Calculated properties

Task: estimate the DFT (r2SCAN) result for MgZnTe2 (space group P-4m2) (+0.5% biaxial strain in the (100) plane).
Answer: ΔE vs. the undeformed cell 0.380 meV/atom and average in-plane normal stress (+ tensile, − compressive) 0.414 GPa

Task: estimate the optB88-vdW result for PbSe2 (space group I4/mcm) (+1.5% uniaxial strain along [100], other dimensions held).
Answer: ΔE vs. the undeformed cell 1.206 meV/atom and uniaxial normal stress (compression negative) 0.879 GPa

Task: estimate the PET-OMAD-S+D3(BJ) (machine-learned potential) result for wurtzite boron phosphide (space group P6_3mc, No. 186) (+0.8% [0001] uniaxial strain).
Answer: ΔE vs. the undeformed cell 1.022 meV/atom and uniaxial normal stress (compression negative) 3.425 GPa

Q: What does DFT (r2SCAN) give for anatase TiO2 (space group I41/amd) (+0.75% uniaxial strain along [100])?
A: The ΔE vs. the undeformed cell is 0.484 meV/atom and the uniaxial normal stress (compression negative) is 1.820 GPa.

Task: estimate the optB88-vdW result for orthorhombic cobalt phosphosulfide (space group Pmn2_1, No. 31) (+2% [100] uniaxial strain).
Answer: ΔE vs. the undeformed cell 3.643 meV/atom and uniaxial normal stress (compression negative) 4.357 GPa

Task: estimate the DFT (r2SCAN) result for chalcopyrite zinc tin antimonide (-2% [110] uniaxial strain).
Answer: ΔE vs. the undeformed cell 3.039 meV/atom and uniaxial normal stress (compression negative) -1.548 GPa

Task: estimate the MACE-MPA-0 (machine-learned potential) result for rhombohedral Ba2LaTaO6 (space group R-3, No. 148) (+2.4% (10-10) biaxial strain, out-of-plane dimension fixed).
Answer: ΔE vs. the undeformed cell 14.69 meV/atom and average in-plane normal stress (+ tensile, − compressive) 5.742 GPa

Task: estimate the DFT (r2SCAN) result for orthorhombic Cu2CdHfSe2Te2 (space group Fmm2, No. 42) (+1% (001) biaxial strain, out-of-plane dimension fixed).
Answer: ΔE vs. the undeformed cell 1.956 meV/atom and average in-plane normal stress (+ tensile, − compressive) 1.131 GPa

Task: estimate the rSCAN result for tetragonal ordered Mg0.5Zn0.5BeS2 (space group P-42m, No. 111) ((001) biaxial strain, ε = +1%).
Answer: ΔE vs. the undeformed cell 1.149 meV/atom and average in-plane normal stress (+ tensile, − compressive) 1.101 GPa

Task: estimate the LAK result for orthorhombic Li2MgBr4 (space group Cmmm, No. 65) (strained +2.25% in shear between [100] and [001]).
Answer: ΔE vs. the undeformed cell 0.374 meV/atom and shearing stress (τ) 0.221 GPa

Task: estimate the DFT (r2SCAN) result for tetragonal BaTeSe2 (space group P4mm, No. 99) ((001) biaxial strain, ε = -1%).
Answer: ΔE vs. the undeformed cell 2.867 meV/atom and average in-plane normal stress (+ tensile, − compressive) -1.472 GPa

Task: estimate the DFT (r2SCAN) result for α-germanium telluride (+3% [11-20] uniaxial strain, lateral dimensions fixed).
Answer: ΔE vs. the undeformed cell 6.554 meV/atom and uniaxial normal stress (compression negative) 2.560 GPa

Task: estimate the DFT (PBEsol) result for γ-germanium nitride (space group Fd-3m, No. 227) (-1.5% [111] uniaxial strain).
Answer: ΔE vs. the undeformed cell 3.615 meV/atom and uniaxial normal stress (compression negative) -7.780 GPa

Q: What does DFT (r2SCAN) give for clinosafflorite (cobalt diarsenide) (-1% [010] uniaxial strain)?
A: The ΔE vs. the undeformed cell is 1.617 meV/atom and the uniaxial normal stress (compression negative) is -3.398 GPa.

Task: estimate the hybrid DFT (HSE06) result for Au2HgGeTe4 (space group I-42m) (-0.5% uniaxial strain along [100]).
Answer: ΔE vs. the undeformed cell 0.081 meV/atom and uniaxial normal stress (compression negative) -0.160 GPa

Q: What does DFT (r2SCAN) give for hexagonal NaBC (space group P6_3/mmc, No. 194) ((0001) biaxial strain, ε = -1.5%)?
A: The ΔE vs. the undeformed cell is 7.978 meV/atom and the average in-plane normal stress (+ tensile, − compressive) is -9.320 GPa.

Q: What does mBEEF give for wurtzite cadmium selenide ((10-10) biaxial strain, ε = +2%)?
A: The ΔE vs. the undeformed cell is 4.312 meV/atom and the average in-plane normal stress (+ tensile, − compressive) is 1.385 GPa.

Task: estimate the mBEEF result for rhombohedral RbLi2SbBr6 (space group R-3, No. 148) ((0001) biaxial strain, ε = +0.8%).
Answer: ΔE vs. the undeformed cell -0.131 meV/atom and average in-plane normal stress (+ tensile, − compressive) 0.098 GPa

Q: What does DFT (r2SCAN) give for rhombohedral HgBe3S3Se (space group R3m, No. 160) (-1% [11-20] uniaxial strain)?
A: The ΔE vs. the undeformed cell is 0.589 meV/atom and the uniaxial normal stress (compression negative) is -1.083 GPa.

Q: What does DFT (PBEsol) give for Mg2Zn2S3Se (space group Pm) (+0.8% uniaxial strain along [010])?
A: The ΔE vs. the undeformed cell is 0.282 meV/atom and the uniaxial normal stress (compression negative) is 0.519 GPa.

Task: estimate the GFN1-xTB (tight binding) result for face-centered cubic palladium (+0.8% [111] uniaxial strain).
Answer: ΔE vs. the undeformed cell 0.124 meV/atom and uniaxial normal stress (compression negative) 0.417 GPa

Task: estimate the PET-OMat-S (machine-learned potential) result for tetragonal VTl2F4 (space group I4/mmm, No. 139) (+2.4% (001) biaxial strain, out-of-plane dimension fixed).
Answer: ΔE vs. the undeformed cell 6.948 meV/atom and average in-plane normal stress (+ tensile, − compressive) 2.378 GPa

Q: What does BLYP give for tetragonal ordered In0.4Ga0.2Al0.4P (space group I-4m2, No. 119) (strained +2.25% in shear between [110] and [001])?
A: The ΔE vs. the undeformed cell is 1.924 meV/atom and the shearing stress (τ) is 1.138 GPa.

Task: estimate the PBEsol+D3 result for tetragonal Ga2SiTe (space group I-42d, No. 122) (+2% [001] uniaxial strain).
Answer: ΔE vs. the undeformed cell 1.976 meV/atom and uniaxial normal stress (compression negative) 1.291 GPa

Task: estimate the PET-MAD-S 1.6 (machine-learned potential) result for tetragonal ZrTaSi (space group I4/mmm, No. 139) (strained +1.5% in shear between [001] and [100]).
Answer: ΔE vs. the undeformed cell 0.961 meV/atom and shearing stress (τ) 1.167 GPa

Q: What does r2SCAN+SOC give for L10 AuCu (space group P4/mmm, No. 123) (+1% [100] uniaxial strain) (remark: doubtful)?
A: The ΔE vs. the undeformed cell is 0.787 meV/atom.

Task: estimate the DFT (PBEsol) result for orthorhombic LiTlCl2 (space group Cmcm, No. 63) (+3% (010) biaxial strain, out-of-plane dimension fixed).
Answer: ΔE vs. the undeformed cell 6.464 meV/atom and average in-plane normal stress (+ tensile, − compressive) 1.306 GPa

Task: estimate the MACE-MPA-0 (machine-learned potential) result for NaLiCdO2 (space group C2/m) (+1.5% biaxial strain in the (001) plane).
Answer: ΔE vs. the undeformed cell 2.305 meV/atom and average in-plane normal stress (+ tensile, − compressive) 1.755 GPa

Q: What does PET-OMAD-S+D3(BJ) (machine-learned potential) give for Cs2SnCl2I2 (space group I4/mmm) (+0.8% biaxial strain in the (100) plane)?
A: The ΔE vs. the undeformed cell is 0.649 meV/atom and the average in-plane normal stress (+ tensile, − compressive) is 0.325 GPa.

Task: estimate the r2SCAN+D3(BJ) result for tetragonal MgCu2SiS4 (space group I-42m, No. 121) ((001) biaxial strain, ε = +0.75%).
Answer: ΔE vs. the undeformed cell 0.633 meV/atom and average in-plane normal stress (+ tensile, − compressive) 0.736 GPa

Task: estimate the DFT (PBEsol) result for monoclinic Cs2CaCd2Se4 (space group C2/m, No. 12) ((010) biaxial strain, ε = -3%).
Answer: ΔE vs. the undeformed cell 8.512 meV/atom and average in-plane normal stress (+ tensile, − compressive) -1.503 GPa

Q: What does PET-MAD-S 1.6 (machine-learned potential) give for cubic Ra2YMoO6 (space group Fm-3m, No. 225) (+1.5% (001) biaxial strain, out-of-plane dimension fixed)?
A: The ΔE vs. the undeformed cell is 5.761 meV/atom and the average in-plane normal stress (+ tensile, − compressive) is 3.951 GPa.